First-principles data

Crystal	System	Functional	Remark	Mean length of its Si-O bonds to the surface or its ligands (before the kick) [Å]	Atoms-in-molecules (AIM) charge on the kicked Si before the impulse [e]	pre-recoil average Bader net charge of the oxygen atoms bonded to it [e]
reconstructed amorphous SiO₂ with OH	recoil ejection of Si from the surface, kick along the outward normal to the Si atom and not to its ligands, which has 4 Si-O bonds to the surface or its ligands and lies 2.57 Å below the highest atom, 1.45 nm² cell at 0 K	DFT-r2SCAN	a learned potential made the glass	1.62	3.23	-1.57